Computed values

At the r²SCAN level, the (1 1 0) facet of MnGa2O4 (C2/m) (14.3 Å slab) (remark: not the ground state) shows a CBM depth below vacuum of 3.81 eV.
At the r²SCAN level, the (100) surface of InGa3Al2As6 (C2) (6.1 Å film) shows a CBM depth below vacuum of 4.77 eV.
At the TPSS level, the (1 1 0) facet of Rb3TaSe2Po2 (Fmm2) (21.2 Å slab) shows a CBM depth below vacuum of 3.16 eV.
At the r2SCAN+SOC level, the (11-20) facet of Zr2N2Te (P6_3/mmc) (5.5 Å slab) shows a CBM depth below vacuum of 4.76 eV.
According to r2SCAN+D3(BJ), the (010) surface of Ga5PAs3Sb (Imm2) (6.1 Å film) has a CBM depth below vacuum of 4.76 eV.
According to PBEsol, the (0 1 0) facet of BeHg4Te5 (Cm) (6.7 Å slab) has a CBM depth below vacuum of 4.04 eV.
According to optB86b-vdW, the (100) surface of K2AgAuS2 (C2/m) (12.1 Å film) has a CBM depth below vacuum of 2.17 eV.
At the PBEsol level, the (010) surface of BaCaC2O6 (P21/m) (7.8 Å film) shows a CBM depth below vacuum of 1.63 eV.
According to r²SCAN, the (11-20) facet of ordered Mg0.25Cd0.25Zn0.5Te (R3m) (11.0 Å slab) has a CBM depth below vacuum of 3.41 eV.
At the N12 level, a (100) film of K2NaScF6 (about 12 Å thick) shows a CBM depth below vacuum of 1.80 eV.
According to EV93, the (0 0 1) facet of Gd2S3-type Y2O3 (19.2 Å slab) has a CBM depth below vacuum of 1.55 eV. Experimentally, Y2O3 (Ia-3) has an electron affinity of 1.84 eV.
At the r2SCAN+rVV10 level, the (0 1 0) facet of IrSbS (Pca2_1) (6.0 Å slab) shows a CBM depth below vacuum of 4.58 eV.